First-principles data

crystal, space group, theory, result
monoclinic NaMnSi2O6, C2/c, r2SCAN+U, Na-site V_zz 1.20 ×10²¹ V/m²; (V_xx − V_yy)/V_zz at the Na site 0.63; size of the Na NMR quadrupolar coupling C_Q 3.02 MHz; highest nuclear quadrupole resonance frequency of sodium 1.60 MHz; Mn-site V_zz -4.48 ×10²¹ V/m²; (V_xx − V_yy)/V_zz at the Mn site 0.06
monoclinic La6Se5S, C2/m, r2SCAN+rVV10, S-site V_zz 0.24 ×10²¹ V/m²; (V_xx − V_yy)/V_zz at the S site 0.16; size of the S NMR quadrupolar coupling C_Q 0.395 MHz; highest nuclear quadrupole resonance frequency of sulfur 0.198 MHz